Computed values

Formula	Space group	Case	Method	Remark	Result
tetragonal intermetallic RhGa₄Al	I4/mcm, no. 140	Sn(Al) center, 1 in 4	r²SCAN	-	lattice volume change on a per-atom basis 2.701 %
hexagonal ScMoC₂ (scandium molybdenum carbide)	P6₃/mmc, no. 194	(11-20) surface, 6.2 Å film	GGA-PBEsol	-	calculated band gap 0.00 eV
tetragonal intermetallic NbPd(1 1 0) slab	P4/mmm, no. 123	5.9 Å film	GGA-PBEsol	-	calculated band gap 0.00 eV
monoclinic BaPdO₃ (barium palladium oxide)	C2/m, no. 12	-	HSE	-	calculated band gap 3.19 eV
monoclinic ZrTi₃Co₂Ni₂Ge₄	Pm, no. 6	-	r²SCAN	-	electronic DOS in a window of about ±0.4 eV centered on the Fermi energy 0.688 states/eV per atom; mixing energy relative to Zr₂CoNiGe₂ and Ti₂CoNiGe₂ in the Pmc21 structure 12.30 meV/atom
tetragonal MnGaGe (manganese gallium germanide)	P4/nmm, no. 129	vanadium at the gallium position, 1 in 8	GGA-PBEsol	doubtful	electronic DOS in a window of about ±0.4 eV centered on the Fermi energy 0.529 states/eV per atom; electron spin polarization in an energy window around EF -34.18 %; total magnetization of the cell 11.33 μ_B; largest local spin magnetic moment μ_spin 1.994 μ_B
tetragonal AuGa₂Se₄ (gold gallium selenide)	P-42m, no. 111	v(Se)⁰ center, 28-atom cell, from the pure elements	HSE	doubtful: it includes the strain energy of another functional's geometry	ΔEf 0.69 eV
orthorhombic AlNbO₄ (aluminum niobium oxide)	P2₁2₁2, no. 18	(0 1 0) surface, 7.4 Å film	HSEsol	-	IP 7.55 eV
trigonal HfZr₄TiN₆ (hafnium zirconium titanium nitride)	P3m1, no. 156	v(Zr)⁰ center (site 2 of 4), 36-atom cell	HSE	-	electronic DOS in a window of about ±0.4 eV centered on the Fermi energy 0.263 states/eV per atom
tetragonal intermetallic HfPdZn₄	P4/mmm, no. 123	-	GGA-PBEsol	-	electronic DOS in a window of about ±0.2 eV centered on the Fermi energy 0.450 states/eV per atom
tetragonal Y₄Ni₆TlInGe₈	I-42m, no. 121	-	r²SCAN	-	electronic DOS in a window of about ±0.4 eV centered on the Fermi energy 0.362 states/eV per atom; mixing energy relative to Y₂Ni₃TlGe₄ and Y₂Ni₃InGe₄ in the P-4m2 structure 0.271 meV/atom
monoclinic LaScO₃ (lanthanum scandium oxide)	P2₁/m, no. 11	(0 0 1) surface, 19.2 Å film	HSE	-	surface energy per unit area 0.64 J/m2
tetragonal Be₄B (beryllium boride)	P4/nmm, no. 129	(1 0 0) surface, 10.0 Å film	r²SCAN	-	workfunction 4.82 eV
La3Co3Bi	P63/m	-	HSE	doubtful: it includes the strain energy of another functional's geometry	enthalpy of formation -0.38 eV/atom
hexagonal intermetallic Mg₃Y₃IrPt₂(10-10) slab	P-62m, no. 189	18.9 Å film	r²SCAN	-	avg. NN distance rNN 2.791 angstrom; film thickness (nucleus to nucleus) 17.52 angstrom; minimum nearest-neighbour distance 2.654 angstrom
tetragonal Cu₅NiSb₂ (copper nickel antimonide)	I4/mmm, no. 139	-	GGA-PBEsol	-	volume per atom 13.8 Å^3/atom
tetragonal intermetallic MgRh₂In	P4/mmm, no. 123	In(Mg)⁰ center, 32-atom cell	HISS	-	electronic DOS in a window of about ±0.4 eV centered on the Fermi energy 0.240 states/eV per atom
monoclinic intermetallic PtIrCu₂Al₆	Cm, no. 8	-	GGA-PBEsol	-	volume per atom 15.1 Å^3/atom
tetragonal TiCuGeSi(1 0 1) slab	P4/nmm, no. 129	10.0 Å film	GGA-PBEsol	-	surface energy per unit area 2.06 J/m2
Fe9Al2Ga	P-3m1	-	HSE03	-	calculated band gap 0.00 eV
Ba3ScSn2O9	P-3m1	Ge substituting for Sn, 1 in 6	r²SCAN	-	lattice parameter a 5.835 angstrom; cell parameter along the c axis 7.150 angstrom; average nearest-neighbor distance at the 6-coordinate dopant site 1.933 angstrom; lattice volume change on a per-atom basis -1.763 %
YScCSe	R3m	(11-20) surface, 8.9 Å film	HISS	-	calculated band gap 1.50 eV
tetragonal Ba₂Nb₅O₉ (barium niobium oxide)	P4/mmm, no. 123	Au(Nb) center (5-fold site), 1 in 10	r²SCAN	-	substitutional energy 4.33 eV
tetragonal La₅RuSe₄ (lanthanum ruthenium selenide)	I4/m, no. 87	-	r²SCAN	-	volume per atom 28.8 Å^3/atom
orthorhombic Ag₂CdGeS₄	Pna2₁, no. 33	Ga(Cd) center, 1 in 4	SOGGA	doubtful: it includes the strain energy of another functional's geometry	substitutional energy 0.63 eV
tetragonal intermetallic FePd₂Zn	P4/mmm, no. 123	-	GGA-PBEsol	-	volume per atom 13.5 Å^3/atom
monoclinic Ti₃Co₂Pd₂As₄ (titanium cobalt palladium arsenide)	Pm, no. 6	Ir(Pd) center (10-fold site), 1 in 6	r²SCAN	-	lattice parameter a 6.258 angstrom; b 3.774 angstrom; cell parameter along the c axis 7.165 angstrom; average nearest-neighbor distance at the 10-coordinate dopant site 2.715 angstrom; lattice volume change on a per-atom basis -0.373 %
Ti8Al2C3N3	P-3m1	Ga substituting for Al, 25% Ga	LDA	-	electronic DOS in a window of about ±0.4 eV centered on the Fermi energy 0.332 states/eV per atom
orthorhombic Ag₂FeSnSe₄ (silver iron tin selenide)	Pmn2₁, no. 31	Pb(Sn) center, 1 in 4	GGA-PBEsol	-	total magnetization of the cell 0.055 μ_B; largest local spin magnetic moment μ_spin 3.084 μ_B
SrSbAsO6	P312	(11-20) surface, 10.2 Å film	r²SCAN	-	surface energy per unit area 1.09 J/m2
cubic Ca₄Ag₁₆Bi₃Sb (calcium silver bismuth antimonide)	P-43m, no. 215	-	GGA-PBEsol	-	incompressibility 80 GPa
AuCu2Sn3	R-3c	neutral Cu vacancy, 24-atom cell	r2SCAN+SOC	-	electronic DOS in a window of about ±0.4 eV centered on the Fermi energy 0.339 states/eV per atom